The Fe_Ge defect in stannite-type CZGS (sublattice concentration 1/4) was studied in r²SCAN, where its length of lattice vector a equals 5.273 Å, its lattice constant c equals 10.64 Å, its average distance from the dopant site to its 4 nearest neighbors equals 2.262 Å and its change in cell volume per atom equals -0.167 %. Ti substituting for Hf in CuInHfO4 [Pmc21] (1 in 4) was studied in r²SCAN, where its length of lattice vector a equals 3.175 Å, its lattice parameter b equals 9.982 Å, its lattice constant c equals 5.472 Å, its average distance from the dopant site to its 6 nearest neighbors equals 2.023 Å and its change in cell volume per atom equals -2.107 %. Zr₂TaGe₂ [No. 127] was studied in r²SCAN, where its length of lattice vector a equals 6.969 Å and its lattice constant c equals 3.781 Å. CaZnSi [P63/mmc] was studied in r²SCAN, where its length of lattice vector a equals 4.195 Å and its lattice constant c equals 8.284 Å. Within r²SCAN, Ag₃BiSe₄ [No. 12] is found to have a length of lattice vector a of 11.01 Å, a lattice parameter b of 8.083 Å and a lattice constant c of 4.188 Å. Within GGA-PBEsol, a slab cut parallel to the (010) plane of PdZn₅ (thickness ≈ 12 Å) is found to have a length of lattice vector a of 3.731 Å, a lattice parameter b of 3.813 Å, a mean nearest-neighbour (NN) spacing of 2.663 Å and a z_max − z_min of the atomic positions of 9.632 Å. The Zn_Al defect in ZrAuAl₂ [No. 123] (sublattice concentration 1/16) was studied in r²SCAN, where its length of lattice vector a equals 4.174 Å, its lattice constant c equals 3.989 Å, its average distance from the dopant site to its 12 nearest neighbors equals 2.906 Å and its change in cell volume per atom equals -0.075 %. Within r²SCAN, Ga₂AlBAs₄ [No. 111] is found to have a length of lattice vector a of 5.470 Å and a lattice constant c of 5.428 Å. Hf₄TiC₅ [No. 87] was studied in r²SCAN, where its length of lattice vector a equals 7.249 Å, its lattice constant c equals 4.592 Å, its calculated density equals 11.31 g/cm^3, its mean nearest-neighbour (NN) spacing equals 2.270 Å and its shortest interatomic distance d_min equals 2.256 Å. Within r²SCAN, Ba₃SrPt₃ [No. 148] is found to have a length of lattice vector a of 9.464 Å, a lattice constant c of 18.43 Å, a calculated density of 7.561 g/cm^3, a mean nearest-neighbour (NN) spacing of 3.099 Å and a shortest interatomic distance d_min of 3.064 Å. The Li_Zn defect (site 1 of 3) in CaZn₇O₈ [No. 156] (14.3% Li doping) was studied in r²SCAN, where its length of lattice vector a equals 6.581 Å, its lattice constant c equals 5.236 Å, its average distance from the dopant site to its 4 nearest neighbors equals 2.026 Å and its change in cell volume per atom equals -1.644 %. Sr₆SeTe₅ [No. 12] was studied in HSE, where its length of lattice vector a equals 8.119 Å, its lattice parameter b equals 14.06 Å, its lattice constant c equals 8.114 Å, its calculated density equals 4.728 g/cm^3, its mean nearest-neighbour (NN) spacing equals 3.259 Å and its ∠(a, c) of the conventional cell equals 109.5 deg.